PBEsol predicts that In4Al2B2Sb3As5 in C2 has a calculated band-gap energy of 0.00 eV.